We ran RPBE//rev-vdW-DF2 on the reaction Mo(CH2CHCH2)Cp(CO)2(g) + 7 O2(g) → Mo(s) + 6 CO2(g) + 4 CO(g) + 5 H2(g) (remark: this method missed its lab check, putting depositions too far uphill) and found that its electronic reaction energy is -23.78 eV, its reaction free energy with each gas at 1 bar (200 °C) is -28.99 eV, its reaction free energy with each gas at 1 bar (300 °C) is -29.89 eV and its reaction free energy with each gas at 1 bar (400 °C) is -30.79 eV.
When the reaction MoO2Cl2(g) + 10 SiH2Cl2(g) → MoSi2(s) + 5 SiHCl3(g) + SiCl2(g) + 2 SiO(g) + 5 H2(g) + 5 HCl(g) is calculated with optB88-vdW//rev-vdW-DF2 (remark: this method missed its lab check, putting depositions too far uphill), the electronic reaction energy is 5.64 eV, the reaction free energy with each gas at 1 bar (200 °C) is 1.49 eV, the reaction free energy with each gas at 1 bar (300 °C) is 0.71 eV and the reaction free energy with each gas at 1 bar (400 °C) is -0.08 eV.
We ran rev-vdW-DF2 on the reaction 5 Mo((CH3)3CN)2(N(CH3)2)2(g) + 3/2 Si2H6(g) → Mo5Si3(s) + 10 CH3C(CH2)CH3(g) + 20 HCN(g) + 59/2 H2(g) (remark: this method missed its lab check, putting depositions too far uphill) and found that its electronic reaction energy is 40.73 eV, its reaction free energy with each gas at 1 bar (200 °C) is -2.35 eV, its reaction free energy with each gas at 1 bar (300 °C) is -9.76 eV and its reaction free energy with each gas at 1 bar (400 °C) is -17.23 eV.
When the reaction 7/4 ZrI4(g) + 1/2 Si2Cl6(g) + 7/2 H2(g) → ZrSi(s) + 3/4 ZrCl4(g) + 7 HI(g) is calculated with rev-vdW-DF2 (remark: this method missed its lab check, putting depositions too far uphill), the electronic reaction energy is 5.03 eV, the reaction free energy with each gas at 1 bar (200 °C) is 3.42 eV, the reaction free energy with each gas at 1 bar (300 °C) is 3.13 eV and the reaction free energy with each gas at 1 bar (400 °C) is 2.84 eV.